Calculated properties

HSE06 gives Ca2GeSb2 (Cmc21) a volume of 29.2 Å³/atom.

r2SCAN gives Ag2CdSnSSe3 (Aem2) a volume of 27.3 Å³/atom.

PET-OMat-S (machine-learned potential) gives lutetium(III) sulfide (Pnma) (under uniaxial strain of -2% in the [001] direction) a volume of 20.2 Å³/atom.

r2SCAN gives Cr3Ir13 (Amm2) (remark: doubtful) a volume of 14.0 Å³/atom.